Computed values

PBE predicts that CaBeSiS4 [#82] has a volume per atom of 21.2 Å^3/atom.